DFT results

Task: estimate the HSE result for ZnInBiTe (R3m) (remark: doubtful: it includes the strain energy of another functional's geometry).
Answer: formation energy from the elements -0.3 eV/atom

Task: estimate the DFT-LDA result for tetragonal Zr$_{3}$Au (No. 123) (remark: doubtful: it includes the strain energy of another functional's geometry).
Answer: formation energy from the elements -0.3 eV/atom

Task: estimate the WC result for orthorhombic PbAl$_{2}$HfO$_{6}$ (No. 38) (remark: doubtful: it includes the strain energy of another functional's geometry).
Answer: formation energy from the elements -2.7 eV/atom

Q: What does DFT-LDA give for hexagonal TiSiC$_{2}$ (No. 186) (remark: doubtful: it includes the strain energy of another functional's geometry)?
A: The formation energy from the elements is -0.1 eV/atom.

Q: What does DFT-LDA give for trigonal MoSn$_{2}$Se$_{3}$Te$_{3}$ (No. 156)?
A: The formation energy from the elements is -0.2 eV/atom.

Q: What does GGA-PBEsol give for trigonal Ni$_{2}$Ag$_{2}$In$_{5}$Bi (No. 156)?
A: The formation energy from the elements is 0.0 eV/atom.

Q: What does MS-B86bl give for tetragonal Ba$_{2}$Ag$_{4}$InPb$_{3}$ (No. 115)?
A: The formation energy from the elements is -0.3 eV/atom.

Task: estimate the SevenNet-0 (machine-learned potential) result for tetragonal Lu$_{2}$Pt$_{2}$In (No. 127).
Answer: formation energy from the elements -1.1 eV/atom

Q: What does WC give for CaGeSeO6 (P312) (remark: doubtful: it includes the strain energy of another functional's geometry)?
A: The formation energy from the elements is -1.7 eV/atom.

Task: estimate the N12 result for orthorhombic BaCoBi$_{2}$ (No. 63) (ferromagnetic) (remark: doubtful: it includes the strain energy of another functional's geometry).
Answer: formation energy from the elements -0.3 eV/atom

Task: estimate the PET-OMat-S (machine-learned potential) result for Lu3TiSn2N2 (P3m1).
Answer: formation energy from the elements -1.2 eV/atom

Task: estimate the RPA@PBEsol result for trigonal NiCu$_{2}$ (No. 164) (remark: doubtful: it includes the strain energy of another functional's geometry).
Answer: formation energy from the elements 0.0 eV/atom

Q: What does PET-MAD-S 1.6 (machine-learned potential) give for hexagonal Hf$_{2}$CTe (No. 194)?
A: The formation energy from the elements is -1.0 eV/atom.

Q: What does r2SCAN+rVV10 give for melilite-type Sr$_{2}$MnGe$_{2}$OS$_{6}$ (ferromagnetic)?
A: The formation energy from the elements is -1.5 eV/atom.

Task: estimate the HSE result for hexagonal Y$_{6}$PdIn$_{2}$ (No. 189) (remark: doubtful: it includes the strain energy of another functional's geometry).
Answer: formation energy from the elements -0.6 eV/atom

Q: What does r²SCAN give for triclinic Pt$_{7}$Mn$_{4}$ (No. 2) (remark: not the ground state)?
A: The formation energy from the elements is -0.5 eV/atom.

Q: What does GGA-PBEsol give for Ir2MnZn5 (I4/mmm)?
A: The formation energy from the elements is -0.1 eV/atom.

Q: What does r²SCAN give for AsBr₅Sr₄ (C2/m)?
A: The formation energy from the elements is -2.3 eV/atom.

Q: What does HSE06+D3(BJ) give for rhombohedral InSnSe (No. 166) (remark: doubtful: it includes the strain energy of another functional's geometry)?
A: The formation energy from the elements is -0.3 eV/atom.

Q: What does r²SCAN give for rhombohedral Rh$_{3}$Ni$_{2}$ (No. 166)?
A: The formation energy from the elements is 0.1 eV/atom.

Task: estimate the OFR2 result for orthorhombic YNi$_{2}$Zn (No. 51) (remark: doubtful: it includes the strain energy of another functional's geometry).
Answer: formation energy from the elements -0.4 eV/atom

Q: What does MS-PBEl give for trigonal YScAu$_{2}$Ge$_{2}$ (No. 156)?
A: The formation energy from the elements is -0.9 eV/atom.

Task: estimate the GGA-PBEsol result for SrTiIrAl (F-43m).
Answer: formation energy from the elements -0.1 eV/atom

Q: What does r²SCAN give for rhombohedral Zr$_{2}$Mo$_{3}$Ni (No. 166)?
A: The formation energy from the elements is -0.1 eV/atom.